First-principles data

compound, system, functional, shortest Ge-Mo distance from the solute [Å], Bader charge of the Ge solute [e], Voronoi volume of the Ge solute [Å³]
germanium solute at the Σ9 (114)[1-10] coincidence-site-lattice symmetric tilt boundary in bcc molybdenum, "most energetically favourable site, 1 impurity atom per 0.84 nm²", DFT (r2SCAN), 2.57, -0.79, 14.8